At the r2SCAN+rVV10 level, Y6Ni3Zn (space group R-3) (no spin) shows a density of 5.52 g/cm³, a cohesive energy of 4.46 eV/atom and a states at Fermi level of 0.931 per eV per atom. According to DFT-r2SCAN, Fe9Ge3O16 (space group Pm) has a density of 5.54 g/cm³, an energy above competing phases of 34 meV/atom, a cohesive energy of 5.12 eV/atom and a states at Fermi level of 0.13 per eV per atom. At the DFT-r2SCAN level, the cadmium iron sulfide CdFe₂S₄ (space group I4̄2m) shows a density of 3.79 g/cm³, an energy above competing phases of 52 meV/atom and a cohesive energy of 3.74 eV/atom. At the DFT-r2SCAN level, NaTaWO6 (space group Imma) shows a density of 5.81 g/cm³, an energy above competing phases of 42 meV/atom and a cohesive energy of 6.39 eV/atom. According to DFT-r2SCAN, intermetallic CoIr₂Pd₂ (space group R3̄m) has a density of 15.63 g/cm³, an energy above competing phases of 29 meV/atom, a cohesive energy of 5.42 eV/atom and a states at Fermi level of 0.85 per eV per atom. At the DFT-r2SCAN level, intermetallic Y₂MgCd (space group Fm3̄m) shows a density of 4.88 g/cm³, an energy above competing phases of 5 meV/atom, a cohesive energy of 3.00 eV/atom and a states at Fermi level of 0.92 per eV per atom. According to DFT-r2SCAN, CuLaSSe (space group P2₁/c) has a density of 5.98 g/cm³, an energy above competing phases of -24 meV/atom and a cohesive energy of 4.97 eV/atom. According to DFT-PBE, Bi₂O₂Sr₂Te₃ (space group C2/m) has a density of 6.37 g/cm³, an energy above competing phases of -29 meV/atom and a cohesive energy of 3.79 eV/atom. According to DFT-r2SCAN, KScF₄ (potassium tetrafluoroscandate) (space group P4/mmm) has a density of 2.49 g/cm³. At the DFT-PBE level, the tantalum cobalt germanide TaCoGe (space group Pnma) shows a density of 12.26 g/cm³, an energy above competing phases of -110 meV/atom, a cohesive energy of 6.05 eV/atom and a states at Fermi level of 0.25 per eV per atom. At the r2SCAN+rVV10 level, CsKMg2F6 (space group Fm-3m) shows a density of 4.11 g/cm³, an energy above competing phases of 40 meV/atom and a cohesive energy of 4.61 eV/atom. According to DFT-r2SCAN, the calcium samarium nickel boride CaSm₄Ni₂B₆ (space group R3̄m) has a density of 6.53 g/cm³, an energy above competing phases of 50 meV/atom and a states at Fermi level of 0.58 per eV per atom.